We ran PBEsol on interfacial Cu in the Mo(110)/N-TiN(111) coincidence interface (N-terminated TiN) (one solute atom per 0.98 nm², matched at 14:13 surface cells, rotated by 0.8°, TiN strained by 0.2% and -2.7%) (remark: not checked against measurements; an idealized interface, with no sites tried inside the TiN) and found that its impurity segregation energy from substitutional solution in bulk molybdenum, energetically most favourable site (negative if bound) is -0.31 eV. When Al at the Σ11 symmetric tilt grain boundary of bcc Mo with boundary plane (113) and tilt axis [1-10] (one solute atom per 0.99 nm²) is calculated with r2SCAN (remark: this method missed its lab check), the impurity segregation energy from substitutional solution in bulk molybdenum, energetically most favourable site (negative if bound) is -0.47 eV. When Mg at the Mo/SiO<sub>2</sub> coincidence phase boundary, (110) plane of Mo against the O-terminated (0001) plane of α-quartz SiO<sub>2</sub> (substituting for Mo 0.6 Å from the interface plane, one solute atom per 1.19 nm², matched at 17:6 surface cells, rotated by 4.7°, SiO2 strained by -0.9% and -4.3%) is calculated with r2SCAN (remark: not checked against measurements; an idealized interface, with no sites tried inside the SiO2; the partner has distorted), the segregation energy ΔE<sub>seg</sub> from a bulk Mo substitutional site (negative if bound) is -1.86 eV. When Ag at the Mo(110)/α-Al<sub>2</sub>O<sub>3</sub>(0001) coincidence interface with Al-terminated α-Al<sub>2</sub>O<sub>3</sub> (substituting on the most open Mo site, one solute atom per 0.77 nm², matched at 11:4 surface cells, rotated by 7.1°, Al2O3 strained by 2.4% and -3.9%) is calculated with r2SCAN (remark: not checked against measurements; an idealized interface, with no sites tried inside the Al2O3; the cell's two interfaces act on each other across the thin layer), the segregation energy ΔE<sub>seg</sub> from a bulk Mo substitutional site (negative if bound) is -0.71 eV.